Within SevenNet-0 (machine-learned potential), the (110) surface of NiCu2Al (space group F-43m) (6.0 Å film) is found to have a surface energy γ of 1.40 J/m².
The (110) surface of sinoite (disilicon dinitride oxide) (14.1 Å thin film) was studied in PBEsol, where its surface energy γ equals 1.95 J/m².
Ir₂B₃ (space group C2/m) was studied in PBE, where its average volume per atom equals 10.2 Å³ per atom.
Substitutional Ta on the Nb site (Ta_Nb) in W₂NbCN₂ (space group P3m1) (1/4 substitution) was studied in PBE, where its substitutional energy equals 0.06 eV.
Within LDA, Sn₂ZnNi (space group P3̄m1) is found to have an enthalpy of formation of -0.11 eV per atom.
Within PBE, Al5GaN6 (space group P31m) is found to have an a of 5.442 Å and a unit cell dimension c of 5.062 Å.
Within r2SCAN, a sheet of TlIn2I3 is found to have a valence band maximum below the vacuum level of 5.10 eV.
Within PBEsol, InGa2B2P5 (space group I-4m2) is found to have a me* of 0.32 m_0.
ScGaTa2O8 (space group Cm) was studied in PBE, where its average volume per atom equals 13.1 Å³ per atom.
Within PBE, β-iron monoboride (010) (8.8 Å thin film) is found to have a density of electronic states g(E) within roughly 0.2 eV on either side of the Fermi level of 0.878 states/eV per atom, a spin polarization P close to the Fermi level of -47.31 % and a highest spin magnetic moment among all atomic sites of 1.607 μ_B.
Within PBE, fcc cobalt metal (110) (7.5 Å thin film) is found to have a total magnetic moment per atom of 1.69 μB per atom.
In substituting for Si in zinc-blende SiGe (space group F-43m) (1 in 16) was studied in SevenNet-0 (machine-learned potential), where its substitutional energy equals 0.42 eV.